Simulation summary

[DFT-PBEsol] K4TiSe4 (P-43m): hole conductivity effective mass (directional harmonic mean) = 2.985 m_e, G_Hill = 9.11 GPa, Young's modulus (Voigt–Reuss–Hill average) = 23.33 GPa, elastic constant C11 = 35.82 GPa, elastic constant C12 = 8.74 GPa
[rev-vdW-DF2] InGaSb2 (P3m1): lowest optical-branch frequency at the BZ center (negative for an imaginary mode) = 30.29 cm^-1
[DFT-PBEsol] Mg2O3Zn (No. 164), under biaxial strain of -2.4% in the (0001) plane: cell volume per atom = 9 A^3/atom
[PET-OMat-S (machine-learned potential)] C2SiTi (No. 160): bulk elastic modulus = 172 GPa